First-principles data

Within MACE-MPA-0 (machine-learned potential), tetragonal WPd₆Zn (space group P4/mmm) is found to have a lowest ω_opt(Γ) (< 0 if imaginary) of 95.92 cm-1.

Within DFT-PBEsol, orthorhombic In₂Ga₂AlP₅ (space group Imm2) is found to have a formation energy of -0.35 eV atom⁻¹.

Within DFT-r2SCAN, monoclinic K₂CaCl₄ (space group C2/m) is found to have a static k value of 6.2.

Within PET-OMAD-S (machine-learned potential), In3Al2P5 (space group I-4m2) is found to have a K_0 of 72 GPa.

hexagonal TiLi₂ (space group P6/mmm) (at the lattice parameters of TiAg₂) was studied in DFT-PBEsol, where its product of resistivity and electron mean free path in the ab plane equals 14.04 10⁻¹⁶ Ω m² and its bulk resistivity × MFP, c direction equals 7.584 10⁻¹⁶ Ω m².

Within DFT-r2SCAN, monoclinic SrZnB₂O₅ (space group C2) is found to have a formation energy of -2.61 eV atom⁻¹.

Within DFT-PBEsol, Ba4PbO5 (space group I4) (+1% biaxial strain in the (001) plane) is found to have an elastic strain energy of 1.684 meV atom⁻¹ and a ⟨σ_∥⟩ (tension positive) of 1.321 GPa.

cubic RhSi₂ (space group Fm-3m) was studied in HISS, where its K_0 equals 189 GPa.

orthorhombic Au₃Cu₅ (space group Cmmm) was studied in DFT-HSE06, where its calculated band-gap energy equals 0.00 eV.

LiHg2BSe4 (space group I-4) (+1.5% biaxial strain in the (001) plane) was studied in r2SCAN+D3(BJ)-ATM (remark: doubtful), where its average ε_∞ equals 8.632 and its directionally averaged long-wavelength refractive index equals 2.938.

Within SOGGA, trigonal SrMgZn₂Ge₂ (space group P-3m1) is found to have a volume per atom of 19.9 A^3/atom.

rhombohedral SrSe (space group R3m) was studied in PET-MAD-S 1.6 (machine-learned potential), where its lattice thermal conductivity at room temperature, averaged over x, y and z equals 5.563 W/m·K, its lattice thermal conductivity perpendicular to the c axis at room temperature equals 5.431 W/m·K, its κ_ph ∥ c at room temperature equals 5.827 W/m·K and its κ_l,avg (300 K, no isotope scattering) equals 5.735 W/m·K.

Within RPA@r2SCAN, orthorhombic TiVSi₂ (space group Immm) (remark: doubtful: it includes the strain energy of another functional's geometry) is found to have a formation energy of -0.34 eV atom⁻¹.

KBeAs (space group P-6m2) was studied in HLE16 (remark: doubtful), where its directional harmonic mean hole mass ⟨1/m_h*⟩⁻¹ equals 0.415 m_e.

Within MACE-MPA-0 (machine-learned potential), CoGa2 (space group P4/mmm) (remark: without LO-TO splitting) is found to have a highest phonon wavenumber at q = 0 (without LO–TO splitting) of 262 cm-1.

tetragonal Ta₂VSi₂ (space group P4/mbm) was studied in DFT-HSE06, where its formation energy equals -0.66 eV atom⁻¹.